Computed values

* Mn₂Sr₃O₆ [I4/mmm, No. 139]: r²SCAN+U ratio of bulk to shear moduli (K/G) 1.62, longitudinal sound velocity 6.65 km s⁻¹, transverse elastic wave velocity vt 3.87 km s⁻¹, mean acoustic wave velocity 4.30 km s⁻¹, Debye characteristic temperature 538 K, minimum lattice thermal conductivity 1.4 W/m-K
* La3MgFe8 [R3m]: r²SCAN (remark: metallic, and in good metals electrons carry most of the heat) ratio of bulk to shear moduli (K/G) 2.16, longitudinal sound velocity 4.30 km s⁻¹, transverse elastic wave velocity vt 2.30 km s⁻¹, mean acoustic wave velocity 2.57 km s⁻¹, Debye characteristic temperature 297 K, minimum lattice thermal conductivity 0.75 W/m-K
* Ca3Au3Al8 [C2/m]: r²SCAN (remark: metallic, and in good metals electrons carry most of the heat) ratio of bulk to shear moduli (K/G) 1.75, longitudinal sound velocity 5.00 km s⁻¹, transverse elastic wave velocity vt 2.85 km s⁻¹, mean acoustic wave velocity 3.16 km s⁻¹, Debye characteristic temperature 350 K, minimum lattice thermal conductivity 0.82 W/m-K
* SnAlPt₂Ca [P4/nmm, No. 129]: r²SCAN (remark: metallic, and in good metals electrons carry most of the heat) ratio of bulk to shear moduli (K/G) 5.49, longitudinal sound velocity 3.62 km s⁻¹, transverse elastic wave velocity vt 1.39 km s⁻¹, mean acoustic wave velocity 1.57 km s⁻¹, Debye characteristic temperature 172 K, minimum lattice thermal conductivity 0.48 W/m-K
* NiCo₉W₂ [P4/mmm, No. 123]: r²SCAN (remark: metallic, and in good metals electrons carry most of the heat) ratio of bulk to shear moduli (K/G) 2.00, longitudinal sound velocity 6.03 km s⁻¹, transverse elastic wave velocity vt 3.30 km s⁻¹, mean acoustic wave velocity 3.68 km s⁻¹, Debye characteristic temperature 490 K, minimum lattice thermal conductivity 1.4 W/m-K
* Ag₃LaCa [Cmcm, No. 63]: r²SCAN (remark: metallic, and in good metals electrons carry most of the heat) ratio of bulk to shear moduli (K/G) 3.26, longitudinal sound velocity 3.25 km s⁻¹, transverse elastic wave velocity vt 1.51 km s⁻¹, mean acoustic wave velocity 1.70 km s⁻¹, Debye characteristic temperature 172 K, minimum lattice thermal conductivity 0.40 W/m-K
* Ir2ZrGe [Cmcm]: r²SCAN (remark: metallic, and in good metals electrons carry most of the heat) ratio of bulk to shear moduli (K/G) 3.31, longitudinal sound velocity 4.71 km s⁻¹, transverse elastic wave velocity vt 2.19 km s⁻¹, mean acoustic wave velocity 2.46 km s⁻¹, Debye characteristic temperature 290 K, minimum lattice thermal conductivity 0.79 W/m-K
* C6H4PbS2 [P21/c]: r²SCAN+rVV10 ratio of bulk to shear moduli (K/G) 3.20, longitudinal sound velocity 3.50 km s⁻¹, transverse elastic wave velocity vt 1.64 km s⁻¹, mean acoustic wave velocity 1.85 km s⁻¹, Debye characteristic temperature 235 K, minimum lattice thermal conductivity 0.69 W/m-K
* HfZrCoAs [P21/m]: r²SCAN (remark: metallic, and in good metals electrons carry most of the heat) ratio of bulk to shear moduli (K/G) 1.69, longitudinal sound velocity 5.17 km s⁻¹, transverse elastic wave velocity vt 2.97 km s⁻¹, mean acoustic wave velocity 3.30 km s⁻¹, Debye characteristic temperature 379 K, minimum lattice thermal conductivity 0.92 W/m-K
* In₂Ni₂Ca [C2/m, No. 12]: r²SCAN (remark: metallic, and in good metals electrons carry most of the heat) ratio of bulk to shear moduli (K/G) 2.60, longitudinal sound velocity 4.09 km s⁻¹, transverse elastic wave velocity vt 2.07 km s⁻¹, mean acoustic wave velocity 2.32 km s⁻¹, Debye characteristic temperature 254 K, minimum lattice thermal conductivity 0.62 W/m-K
* Zn₂Cu₄TiSc [P4/mmm, No. 123]: r²SCAN (remark: metallic, and in good metals electrons carry most of the heat) ratio of bulk to shear moduli (K/G) 2.58, longitudinal sound velocity 5.15 km s⁻¹, transverse elastic wave velocity vt 2.61 km s⁻¹, mean acoustic wave velocity 2.92 km s⁻¹, Debye characteristic temperature 363 K, minimum lattice thermal conductivity 1.0 W/m-K
* Bi₃YO₆ [R3̄, No. 148]: r²SCAN ratio of bulk to shear moduli (K/G) 1.63, longitudinal sound velocity 3.54 km s⁻¹, transverse elastic wave velocity vt 2.05 km s⁻¹, mean acoustic wave velocity 2.28 km s⁻¹, Debye characteristic temperature 262 K, minimum lattice thermal conductivity 0.64 W/m-K
* BeCu₂GeS₄ [I4̄2m, No. 121]: r²SCAN ratio of bulk to shear moduli (K/G) 2.03, longitudinal sound velocity 6.00 km s⁻¹, transverse elastic wave velocity vt 3.27 km s⁻¹, mean acoustic wave velocity 3.65 km s⁻¹, Debye characteristic temperature 422 K, minimum lattice thermal conductivity 1.0 W/m-K
* Co₃FeTi₄ [P4/mmm, No. 123]: r²SCAN (remark: metallic, and in good metals electrons carry most of the heat) ratio of bulk to shear moduli (K/G) 1.70, longitudinal sound velocity 6.43 km s⁻¹, transverse elastic wave velocity vt 3.69 km s⁻¹, mean acoustic wave velocity 4.10 km s⁻¹, Debye characteristic temperature 515 K, minimum lattice thermal conductivity 1.4 W/m-K
* Y2FeGa6 [Fm-3m]: r²SCAN (remark: metallic, and in good metals electrons carry most of the heat) ratio of bulk to shear moduli (K/G) 2.64, longitudinal sound velocity 4.43 km s⁻¹, transverse elastic wave velocity vt 2.22 km s⁻¹, mean acoustic wave velocity 2.49 km s⁻¹, Debye characteristic temperature 283 K, minimum lattice thermal conductivity 0.72 W/m-K
* Ru₃MgSc₄ [P4/mmm, No. 123]: r²SCAN (remark: metallic, and in good metals electrons carry most of the heat) ratio of bulk to shear moduli (K/G) 2.04, longitudinal sound velocity 5.19 km s⁻¹, transverse elastic wave velocity vt 2.83 km s⁻¹, mean acoustic wave velocity 3.15 km s⁻¹, Debye characteristic temperature 356 K, minimum lattice thermal conductivity 0.87 W/m-K